When CHCC(CH)CHC on Ru(10-15) is calculated with rev-vdW-DF2, the Bader charge on the adsorbate (net) is -1.53 e, the change in work function due to adsorption of one adsorbate per 1.35 nm² is -0.26 eV and the top harmonic vibrational frequency of the adsorbed species is 3012 cm^-1.

We ran DLPNO-CCSD(T)/CBS//B3LYP-D4 plus ωB97M-V/SMD solvation on the Si–Br bond-breaking reaction of SiH3-Br with water in the aqueous phase (3 further explicit waters, in pure water, associative path) (remark: this method missed its lab check; the change with temperature is unreliable; rough, as its top isn't a saddle) and found that its log10 of the pseudo-first-order Eyring rate constant per bond in s⁻¹ at 80 °C in pure water is 8.6 and its log10 of the pseudo-first-order Eyring rate constant per bond in s⁻¹ at 160 °C in pure water is 8.2.

When the gas-phase reaction RuO4 + HOSiH2OSiH2OH → RuO3(OSiH2OSiH2OH)(OH) (second reactant: a molecular model of a pair of neighbouring silanols; surface modeled: silica) is calculated with transition-state theory with Eckart tunneling on PW6B95-D3(BJ)//ωB97X-D3(BJ) (remark: not checked against measurements; a proton relay through the neighboring OH wasn't searched, and can be far lower), the decadic logarithm of the reaction rate constant in cm³ per molecule per second at 100 °C in the high-pressure limit is -30.3, the decadic logarithm of the reaction rate constant in cm³ per molecule per second at 200 °C in the high-pressure limit is -27.2, the decadic logarithm of the reaction rate constant in cm³ per molecule per second at 300 °C in the high-pressure limit is -25.1 and the decadic logarithm of the reaction rate constant in cm³ per molecule per second at 400 °C in the high-pressure limit is -23.6.

When an In atom (neighbours O at 2.10, 2.16, 2.18, 2.21 and 2.48 Å; nearest metal Zn at 3.11 Å; 5.29 Å from the defect) at an O vacancy holding one H (charge 0; as H on metal; the missing O was bonded to 2 In, 1 Ga and 1 Zn; nearest metals Zn at 2.0 Å, In at 2.3 Å, In at 2.3 Å, Ga at 2.3 Å and Ga at 3.3 Å) in amorphous In-Ga-Zn oxide (In:Ga:Zn = 4:1:1) is calculated with LAK on r2SCAN geometries (remark: not checked against measurements; a learned potential made the glass; it may ionize in a larger cell; the isotropic part lacks core polarization; this form is never the stable one in HSE06), the isotropic part of the ¹¹⁵In hyperfine tensor is 937 MHz, the smallest-magnitude principal value of the ¹¹⁵In hyperfine tensor is 901 MHz, the middle eigenvalue of the In-115 hyperfine matrix (ordered by magnitude) is 904 MHz and the principal hyperfine parameter Aii of ¹¹⁵In (largest in magnitude) is 1006 MHz.